Simulation summary

| Compound | System | Functional | Remark | Result |
|---|---|---|---|---|
| amorphous In-Ga oxide (In:Ga = 1:5) | Ga atom (with a share of the trapped electrons; neighbours O at 1.86, 1.91 and 1.98 Å; nearest metal Ga at 2.38 Å; 5.47 Å from the defect) at interstitial H (charge -1; as a hydroxyl; nearest metals Ga at 2.6 Å, Ga at 2.6 Å, Ga at 2.8 Å, Ga at 2.8 Å and In at 3.0 Å) | DFT (r2SCAN) | such values missed their lab check; a learned potential made the glass; the structure isn't a minimum in HSE06; metals trap two of the electrons, and in HSE06 such forms are almost never as stable as charge +1; includes a lasting rearrangement of the glass | quadrupole coupling C_Q of ⁷¹Ga 21.6 MHz; field-gradient asymmetry η 0.55 |
| Ga-Zn-O in the amorphous phase (Ga:Zn at. ratio 5:1) | Ga atom (bonded to 4 O at 1.83 to 1.90 Å), defect-free, quenched sample 5 | LAK on r2SCAN geometries | such values missed their lab check; a learned potential made the glass; the sign means little, as η is near 1 | quadrupole coupling C_Q of ⁷¹Ga 18.3 MHz |
| amorphous Ga2O3 | Ga atom (bonded to 5 O; 2.43 Å from the defect) at an O vacancy holding one H (charge +1; as H on metal; the missing O was bonded to 3 Ga; nearest metals Ga at 1.8 Å, Ga at 2.1 Å, Ga at 2.4 Å, Ga at 3.2 Å and Ga at 3.5 Å) | HSE06 on r2SCAN geometries | such values missed their lab check; a learned potential made the glass | quadrupole coupling C_Q of ⁷¹Ga 18.8 MHz |